[HSE06 on r2SCAN+rVV10 geometries] a free-standing (100) film of 6 cation layers cut from monoclinic (P21/c) HfO2, with 4 H2O taken up on each face per 27 Å² cell (remark: not checked against measurements; some molecules are loosely bound and turn easily; sensitive to the arrangement of H; the k-mesh can miss a band edge): mean electron affinity χ of the two faces, referenced to the bulk conduction band minimum = 2.88 eV
[r2SCAN+rVV10] Si(001)(2×1)-H, loss peak (mostly the Ge-H stretch of GeH2 bonded to two Si; the lower in wavenumber of 2 such) in the infrared difference spectrum (after less before, reacting groups only, field normal to the surface, 20 cm-1 line width) of the step H* + H* → H2(g) (with both atoms from the first of two neighbouring top atoms that aren't dimerised (SiH-H and GeH-H); each site atom also has an outer H), 2.4 nm² cell (remark: not checked against measurements; this method's intensities are noisy on Si and Ge, and weak ones by twofold or more; the product may have lower forms): IR band strength lost per cell, taken as that of one line with the same peak amplitude = 7.3 km/mol
[ωB97M-V//ωB97X-D3(BJ)] the gas-phase protolysis AlCl3 + HI → AlCl2I + HCl: Eckart κ(T) for the highest transition state at T = 100 °C = 1, Eckart κ(T) for the highest transition state at T = 200 °C = 1, Eckart κ(T) for the highest transition state at T = 300 °C = 1, Eckart κ(T) for the highest transition state at T = 400 °C = 1
[DFT-r2SCAN] molybdenum phosphide (P6̄m2, No. 187), freestanding 0.8-nm-thick (0001)-oriented thin film, 5 atomic layers, both faces Mo-terminated, with 5.5 N atoms/nm² adsorbed in an ordered layer on the top face: vertical distance of nitrogen above the slab's uppermost atom = 0.93 Å, d_min(N_ads–Mo) = 1.94 Å
[r2SCAN on HSE06 geometries] 4H-silicon carbide (P6₃mc, No. 186), O interstitial, 4H polytype, charge +1, spin 1/2, about Cs symmetry, nucleus: C with 1 O at 1.39 Å and 2 Si at 1.81 Å, with the most spin: integrated spin magnetization in the atom's Voronoi volume = 0.698 electrons
[B3LYP-D4/C-PCM with 12 explicit outer waters] aqueous [CeF5(OH)]³⁻, octahedral, doublet: average cerium–fluorine bond length = 2.360 Å, average cerium–hydroxide bond distance = 2.417 Å, number of H-bonds donated to outer-shell waters = 1, nHB accepted from outer-shell waters = 12
[harmonic transition-state theory on r2SCAN+rVV10//rev-vdW-DF2] the reaction Mo(cyclo[CCHCHCHCH])(Cp)* → Mo(Cp)* + cyclo[CCHCHCHCH]* on Si-terminated tetragonal MoSi2(112) (remark: the same calculation in rev-vdW-DF2 missed its lab check on barriers): log10(kf/s⁻¹) at 200 °C = 7.9, log10(kf/s⁻¹) at 300 °C = 9.0, log10(kf/s⁻¹) at 400 °C = 9.7, log10 kb (s⁻¹ per site, unit coverages) at 300 °C = -1.1
[DFT-HSE06] zinc-blende SiGe, Si monovacancy, an ordered alloy, charge -2, spin 1, about C3v symmetry, nucleus: Ge with 4 Si at 2.40 to 2.42 Å, 4.12 Å from the atom with the most spin, mean of 6 alike (remark: the ground state is unsure; the isotropic part lacks core polarization): germanium-73 hyperfine tensor eigenvalue closest to zero = -3.97 MHz, germanium-73 hyperfine tensor eigenvalue with the middle absolute value = -4.09 MHz, principal component of A(⁷³Ge) with the largest absolute value = -6.83 MHz
[r2SCAN+rVV10] a single O adatom on graphene: shortest distance to an C atom at the transition state of the lowest-barrier hop = 1.40 Å, transition-state height above the clean surface's topmost atom, for the lowest-barrier hop = 1.82 Å, q_Bader(TS), lowest-barrier hop = -0.90 e, magnitude of the Hirshfeld atomic spin population N↑ − N↓ of the adatom at the easiest hop's saddle point = 0.00 μB
[RPBE//rev-vdW-DF2] CH3CCHCCH adsorbed on Sc/Si-terminated ScSi(010) (axes c < a < b) (remark: the same calculation in rev-vdW-DF2 missed its lab check): formation energy (reference species: CH₄(g), H₂(g)) = 6.76 eV
[HSE06 + Boltzmann transport with a constant relaxation time] HfOsP (P6̄2m, No. 189), r2SCAN structure (remark: the same calculation in r2SCAN missed its lab check on Hall coefficients for a constant mean free path; a component's sign depends on the scattering that is assumed; so anisotropic that a polycrystal's value can lie far from the mean): 295 K ordinary Hall coeff. (low field, B along a, − for electrons, + for holes) = 0.349 ×10⁻¹⁰ m³/C, low-field ordinary Hall coefficient RH at 295 K for B ∥ c = 16.1 ×10⁻¹⁰ m³/C, direction-averaged ordinary low-field Hall coefficient RH at 295 K (negative for electrons) = 5.59 ×10⁻¹⁰ m³/C
[binary-encounter-Bethe (BEB) theory on Hartree-Fock orbitals with an ωB97M-V threshold] gaseous pyrrole (remark: not checked against measurements): electron-impact ionisation rate coefficient for Maxwellian electrons at kT = 2 eV = 5.6e-16 m³/s, electron-impact ionisation rate coefficient for Maxwellian electrons at kT = 3 eV = 3.4e-15 m³/s, electron-impact ionisation rate coefficient for Maxwellian electrons at kT = 5 eV = 1.7e-14 m³/s, electron-impact ionisation rate coefficient for Maxwellian electrons at kT = 10 eV = 7.9e-14 m³/s
[HSE06 on r2SCAN geometries] InGaZnO₄ quenched into the amorphous state at 3 K ps⁻¹, O atom (bonded to 2 Ga and 1 Zn; 2.97 Å from the defect) at an O vacancy holding two H (charge 0; as two H on metals; the missing O was bonded to 2 In and 1 Ga; nearest metals Ga at 1.9 Å, In at 2.0 Å, In at 2.5 Å, Zn at 3.1 Å and Ga at 3.4 Å) (remark: such values missed their lab check; a learned potential made the glass): ¹⁷O quadrupole coupling C_Q (eQV_zz/h) = 5.03 MHz
[PBE0-D3(BJ)/SMD//B3LYP-D4 with 12 explicit outer waters] aqueous equilibrium [MoO3(OH)]⁻ + C4H6O6 ⇌ [MoO2(C4H4O6)(OH)(H2O)]⁻, ligand, in any protonation state: L-tartrate (remark: not checked against measurements, and ωB97M-V/SMD's mean absolute error on binding constants is 1.8 log units): decadic logarithm of Keq at 25 °C = 0.2
[RPBE//rev-vdW-DF2] conversion of an adsorbed C5 ring to adsorbed CCCCC on Mo(321), ring-C5: a ring of bare carbon atoms: reaction barrier measured from the adsorbed reactant = 0.36 eV
[DFT-HSE06] β-Ga2O3 (C2/m), Fe on Ga's site, on the Ga site with 6 O neighbours at a mean 2.00 Å, net spin 4 μB at charge +1 and 5 μB at charge 0 (remark: the spin is unsure; the host also self-traps holes; from an extrapolated curve; such barriers missed their lab check, and real ones can be far lower): Eb,p (classical, CC diagram, q = 0 before capture) = 0.03 eV, Marcus barrier for valence-band hole capture by the 0 charge state = 0.04 eV
[rev-vdW-DF2] 2L-PtSe₂ (antiparallel, AbC AcB → AbC BaC sliding), under a vertical pressure of 4 GPa, sites lettered from the bottom, anions in capitals (remark: the same calculation in r2SCAN+rVV10 missed its lab check; sensitive to the choice of valence shells): domain wall width w_shear (FK model) = 1.81 nm
[ωB97M-V//ωB97X-D3(BJ)] gaseous SOF, name: fluorooxosulfur: S 3p contribution to the orbital from which the electron is removed in vertical ionisation = 58 %, O 2p contribution to the orbital from which the electron is removed in vertical ionisation = 33 %, F 2p contribution to the orbital from which the electron is removed in vertical ionisation = 7 %, root-mean-square orbital radius r_rms of the electron removed by vertical ionization = 1.4 Å
[ωB97M-V//ωB97X-D3(BJ)] gas-phase ion-pair formation e⁻ + SiMeCl3 → SiMeCl2⁺ + Cl⁻ + e⁻ (remark: not checked against measurements): 0 K thermochemical threshold energy = 8.43 eV
[PBE0-D3(BJ)//ωB97X-D3(BJ)] electron-impact cracking of C₂F₅Cl gas to CF₂ClCF₂⁺ + F + 2e⁻, parent molecule: chloropentafluoroethane: 0 K thermochemical threshold energy = 14.07 eV
[RPBE] a 6-atom Ru cluster on bare tetragonal W2N(001), of the β-Mo2N type, lowest form found, unreacted with the surface (remark: the same calculation in r2SCAN+rVV10 missed its lab check; a larger cell may hold a lower, longer shape; rests on an intact structure that is metastable against reacting with the surface; the surface is metastable, as it has a lower form): energy per atom to break the cluster up completely into isolated adatoms on the surface = 0.05 eV, detachment energy of one atom to an isolated adatom = -0.21 eV, formation energy per metal atom (reference: bulk metal) = 0.82 eV, per-atom atomisation energy of the adsorbed cluster into gas-phase atoms, leaving the clean slab = 5.16 eV, energy cost of dividing into two surface-bound clusters with 4 and 2 atoms = 0.76 eV, energy cost of dividing into two surface-bound clusters with 3 and 3 atoms = 0.99 eV
[HSE06 + transition-state theory with r2SCAN prefactors] O vacancy in amorphous In–Ga–Zn–O with a cation ratio In:Ga:Zn of 3:2:1, 174-atom sample no. 1 (remark: a learned potential made the glass; not checked against measurements): log10 of the defect diffusion coefficient in cm²/s for charge state +2 at 100 °C = -20.5, log10 of the defect diffusion coefficient in cm²/s for charge state +2 at 200 °C = -16.2, log10 of the defect diffusion coefficient in cm²/s for charge state +2 at 300 °C = -13.4, log10 of the defect diffusion coefficient in cm²/s for charge state +2 at 400 °C = -11.5
[DFT-HSE06] hexagonal boron nitride, boron–nitrogen divacancy, at the measured lattice, charge -1, spin 1/2, about C2v symmetry, nucleus: B with 3 N at 1.44 to 1.47 Å, 3.81 Å from the atom with the most spin, mean of 2 alike: ¹¹B quadrupolar coupling constant CQ = 3.66 MHz, quadrupole asymmetry parameter = 0.11, integrated spin magnetization in the atom's Voronoi volume = 0.004 electrons, l = 0 projected spin population in the atom's PAW sphere = 0.001 electrons, p-projected spin magnetization within the atom's PAW sphere = 0.002 electrons
[transition-state theory on optB88-vdW//r2SCAN+rVV10] clean TiN (100) facet, reaction pyridine → C5H4N* + H* (by C-H scission, with the H going to the surface's N), 1.16 nm² cell, gas at 10 Pa (remark: r2SCAN+rVV10 missed its lab check on sticking probabilities; its electronic state is in doubt; with estimated vibrations): log10 of the forward rate constant from the adsorbed state (s⁻¹) at 250 °C = 3.2
[DFT-PBEsol] uncovered (0001) face of ruthenium, band of the rock of CH3 bonded to N (the 2nd highest in wavenumber of 3 such; one mode per cell) at the reacting site before the step NMe2* + H* → HNMe2 (earlier: HNMe2 dissociates at a bond to H), 1.0 nm² cell (remark: not checked against measurements): absolute IR intensity A per cell (E-field perpendicular to the surface) = 0.0 km/mol
[r2SCAN+rVV10] isolated Y atom on defective free-standing ML 1T-PtS₂ (one V_S, upper S sublayer), where it lands from above: QB(Y) = 1.80 e, Hirshfeld moment on Y = 0.15 μB, M_tot = 1 μB, nearest-neighbor Y–Pt distance = 2.61 Å
[scalar-relativistic PBE0] an isolated pair of neutral Li and Ru atoms, lowest electronic state found, relative to the separate atoms (remark: not checked against measurements): interaction potential at an internuclear distance of 0.35 Å = 803.0 eV, interaction potential at an internuclear distance of 0.4 Å = 565.8 eV, interaction potential at an internuclear distance of 0.45 Å = 406.0 eV, interaction potential at an internuclear distance of 0.5 Å = 297.1 eV, interaction potential at an internuclear distance of 0.6 Å = 168.1 eV, interaction potential at an internuclear distance of 0.7 Å = 100.3 eV
[r2SCAN+rVV10] wurtzite Al₀.₆₇Sc₀.₃₃N co-doped with Mg (8.33% of cation sites) and Si (8.33% of cation sites), stress-free, one quasi-random Al24Sc16Si4Mg4N48 cell: crystal volume per cation-sublattice site = 23.13 Å3, axial ratio = 1.528, mean dimensionless internal parameter, u = 0.3953
[rev-vdW-DF2] AlH₃Br(ads) on Al₃Sc(111) with Al/Sc termination (remark: some starts fell apart, so it may be short-lived): net Bader charge of the adsorbate = -0.94 e, work function change upon adsorption at one adsorbate per 1.16 nm² = 0.44 eV, highest harmonic vibrational frequency of the adsorbate = 1902 cm⁻¹
[HSE06-D3(BJ)//r2SCAN+rVV10] Ge(001)-2x1:Cl, reaction H2(g) + Cl* → H* + HCl(g) (exchange with a surface group; the two bonds swap partners) at a surface Sn atom next to Ge, 2.56 nm² cell (remark: not checked against measurements): E_ads before reaction (negative = bound) = -0.06 eV, reaction energy after desorption of the gaseous product, relative to the separated reactants = 0.67 eV, ΔE_rxn from the separated reactants to the adsorbed products, prior to desorption = 0.45 eV, desorption energy of the gaseous product = 0.22 eV
[r2SCAN+rVV10] amorphous Si₃N₄ with 4.3 NH₂/nm² and 4.3 NH/nm², band of the bend of NH bonded to two Si (the highest in wavenumber of 3 such; one mode per cell), 1.2 nm² cell (remark: such values missed their lab check in r2SCAN+rVV10; one small patch, and a learned potential made the glass): harm. freq. = 1186 cm⁻¹
[harmonic transition-state theory on r2SCAN+rVV10//rev-vdW-DF2] the reaction HCl* → Cl* + H* on Ni/Si-terminated NiSi(010) (axes b < a < c) (remark: the same calculation in rev-vdW-DF2 missed its lab check on barriers): log10(kf/s⁻¹) at 200 °C = 11.9, log10(kf/s⁻¹) at 300 °C = 11.8, log10(kf/s⁻¹) at 400 °C = 11.8, log10 kb (s⁻¹ per site, unit coverages) at 300 °C = -2.7, log10 of the fraction of gas-phase collisions with the surface that lead to reaction at 300 °C = -0.2